Simulation summary

crystal  space group  case  functional  remark  result
amorphous Ga-Zn oxide (Ga:Zn = 1:2)  -  Ga atom (bonded to 4 O; 3.41 Å from the defect) at an O vacancy holding two H (charge 0; as two H on metals; the missing O was bonded to 1 Ga and 3 Zn; nearest metals Ga at 1.8 Å, Zn at 2.1 Å, Zn at 2.2 Å, Zn at 3.1 Å and Zn at 3.2 Å)  r2SCAN  such values missed their lab check; a learned potential made the glass; includes a lasting rearrangement of the glass  quadrupole interaction constant C_Q of the ⁷¹Ga nucleus 16.2 MHz; EFG asymmetry parameter η 0.03
the reaction Si2Cl6* → SiCl2SiCl3* + Cl* on Co/Si-terminated CoSi(100) precovered with 1.9 (Cp) per nm²  -  1.56 nm² cell  harmonic transition-state theory on RPBE//rev-vdW-DF2  may be too fast, as any rise to the separated fragments isn't counted  log10 of the reactive sticking probability at 300 °C, assuming no blocking by the layer -7.0
the reaction Ni(Me-amd)2(g) + 8 N2O(g) → Ni(s) + 4 CO2(g) + 4 HCN(g) + 7 H2(g) + 8 N2(g)  -  Me-amd: N,N'-dimethylacetamidinate  rev-vdW-DF2  this method missed its lab check, putting depositions too far uphill  ZPE-uncorrected reaction energy (electronic energies only) -11.28 eV; free energy of reaction, ΔGr, at 200 °C and a partial pressure of 1 bar for each gas -22.50 eV; free energy of reaction, ΔGr, at 300 °C and a partial pressure of 1 bar for each gas -24.42 eV; free energy of reaction, ΔGr, at 400 °C and a partial pressure of 1 bar for each gas -26.36 eV
GaN  -  Mn_Ga–Li_i, charge +1, spin 2, about C1 symmetry, nucleus: Ga with 4 N at 1.88 to 2.00 Å and 1 Li at 2.33 Å, 3.39 Å from the atom with the most spin  HSE06  -  CQ(⁶⁹Ga) -25.2 MHz; EFG asymmetry parameter η 0.50; Voronoi spin population of the atom 0.013 electrons; Ns↑ − Ns↓ in the atom's PAW sphere 0.005 electrons; local p-channel spin population (PAW-sphere projection) 0.009 electrons; d-projected spin magnetization within the atom's PAW sphere 0.002 electrons
GaAlSb2  P-4m2  Re_Ga defect, chemically ordered alloy  r²SCAN+rVV10  the spin is unsure  number of singly occupied orbitals in the +1 charge state 1; number of singly occupied orbitals in the 0 charge state 0.0; m_loc(Re), q = +1, PAW-sphere projection 0.83 μB
bare TiC(100)  -  ordered monolayer of the thiol C6H6S (R-SH → RS* + ½ H2, R = phenyl)  BEEF-vdW on rev-vdW-DF2 geometries  not checked against measurements; a small difference, which magnifies errors  grafting energy per additional molecule between grafting densities of 3.06 and 3.57 nm⁻² (negative = favourable) -0.3 eV; grafting energy per additional molecule between grafting densities of 3.57 and 4.29 nm⁻² (negative = favourable) 0.4 eV
cleavage of the Si–O bond in Si(OSiH3)2(CH3)-OSiH3, a molecular model of low-k organosilicate glass, by aqueous HF + H3O⁺  -  with 3 extra water molecules treated explicitly, 1 mol L⁻¹ preassembled etchant, via an associative pathway  DLPNO-CCSD(T)/CBS//B3LYP-D4 plus ωB97M-V/SMD solvation  this method missed its lab check; the change with temperature is unreliable  log10 of the Eyring rate constant per bond (s⁻¹) at 80 °C and 1 M preassociated etchant -3.1
antiparallel bilayer of H-WTe2 on GaS in AbbA CbC stacking  -  atomic planes listed from the bottom, A/B/C for anions, layers strained to share one in-plane unit cell  HSE06-D3(BJ) on r²SCAN+rVV10 geometries  not checked against measurements; sensitive to the layer spacing, which this method didn't relax  ΔE vs. AbbA BaB stacking 18.38 meV per unit cell
bare m-ZrO2(-111) surface  -  N atom (in C9H24HfN3; bonded to 2 C and Hf, and to Zr of the surface; one of 2 alike) of the adsorbed product of the step Hf(NEtMe)4 → Hf(NEtMe)3* + NEtMe*, at a coverage of 0.75/nm²  PBEsol ΔSCF on r²SCAN+rVV10 geometries  not checked against measurements; the product may have lower forms  N 1s core-level shift relative to N bonded to 2 C and one Hf in gas-phase Hf(NEtMe)4 0.18 eV
the aqueous oxidation of the Si-H bond of SiH(NH2)2-H (a cluster model of hydrogen-rich nitride or polysilazane) by peracetic acid  -  3 further explicit waters, etchant at 1 mol/L, multistep oxidation  ωB97M-V/SMD//B3LYP-D4  this method missed its lab check; no saddle was found, so a constrained structure stands in for it; in ωB97M-V/SMD it lies below a neighboring minimum, so is no barrier from that side  activation free energy from the separated reactants to the first transition state (Si–O bond formation) at 25 °C 27.5 kJ/mol
gas-phase dissociation NiH(iPr-amd)⁻ → NiH⁻ + iPr-amd  -  iPr-amd: N,N'-diisopropylacetamidinato  ωB97M-V//ωB97X-D3(BJ)  not checked against measurements; a ground state's spin is unsure  D(0 K) 3.71 eV
hafnon (HfSiO4)  -  P_Si–V_O, charge 0, spin 1/2, about Cs symmetry, nucleus: O with 1 Si at 1.63 Å and 2 Hf at 2.13 to 2.26 Å, 5.68 Å from the atom with the most spin  HSE06  this charge is never the stable one  local p-channel spin population (PAW-sphere projection) 0.003 electrons
ZnInGaO4  R3m  Rh_In defect, ordered structure, neutral defects, concentration 1 × 10²⁰ cm⁻³, directionally averaged  HSE06 (partly with r²SCAN force constants) + T-matrix and Boltzmann transport  the same calculation in r2SCAN missed its lab check; the real, disordered material conducts heat much less well  lattice contribution to thermal conductivity at room temperature including boundary scattering with Lb = 20 nm 5.59 W m⁻¹ K⁻¹; lattice contribution to thermal conductivity at room temperature including boundary scattering with Lb = 100 nm 10.0 W m⁻¹ K⁻¹; lattice contribution to thermal conductivity at room temperature including boundary scattering with Lb = 1000 nm 16.8 W m⁻¹ K⁻¹
bare Rh(111) substrate  -  ordered monolayer of the thiol C11H24S (R-SH → RS* + ½ H2, R = undecyl)  rev-vdW-DF2  this kind of calculation missed its lab check  molecular areal density of lowest energy per molecule (candidates 4.02, 4.6 and 5.36) 4.02 molecules/nm²
GeSe2 with an amorphous structure  -  reaction Ge-Se + H2S → Ge-SH + H-Se of one molecule with one Ge-Se bond, for one 2.38 Å Ge–Se bond selected for low product energy, attacked Ge coordinated by 4 Se, leaving Se by 2 Ge, Ge–Se–Ge angle 81°  rev-vdW-DF2 on r²SCAN+rVV10 geometries  barely checked against measurements; a learned potential made the glass; probably about 0.2 eV too low, to judge by coupled cluster on molecules  ΔE‡ (relative to the separated gas molecule and glass) 0.78 eV; barrier to reaction from the molecule's energetically most favourable state beside the bond 1.20 eV
proton dissociation step [Ce(C2HO4)(H2O)7]^2+ <=> [Ce(C2O4)(H2O)7]^+ + H^+ in water  -  ligand, in any protonation state: oxalate  PBE0-D3(BJ)/SMD//B3LYP-D4 with 12 explicit outer waters  the same calculation in ωB97M-V/SMD missed its lab check; the method's mean absolute error on like measurements is 2.2 log units  acidity constant pK_a at 25 °C -0.6